First-principles data

boron nitride (BN) (No. 186), wurtzite structure, in shear on (0001) along [1-100], other stresses relaxed / DFT (r2SCAN) (remark: past the first instability in r2SCAN) / shortest B–N bond length at peak stress among bonds present in the unstrained crystal 1.48 Å / largest separation of initially neighbouring boron and nitrogen atoms at the highest stress reached 1.78 Å